DFT results

Crystal  Symmetry  Theory  Remark  Formation energy per atom [eV per atom]
W-Co compound WCo₈  I4/mmm, tetragonal  LDA  doubtful: it includes the strain energy of another functional's geometry  0.05
calcium palladium fluoride (CaPdF₅)  C2/c, monoclinic  r²SCAN  -  -2.63